[r2SCAN with HSE06 band edges] Nb2ZrZnO8 (No. 3), Al-for-Zn substitution (remark: further charges may be stable): zero phonon line (hole capture at charge 0) = 4.11 eV, relaxation energy (hole capture at charge 0) = 0.80 eV, mean phonon energy (hole capture at charge 0) = 81 meV, lower bound on the Huang Rhys factor (hole capture at charge 0) = 9.8, classical barrier to nonradiative capture (hole capture at charge 0) = 3.45 eV, emission peak if radiative (hole capture at charge 0) = 3.31 eV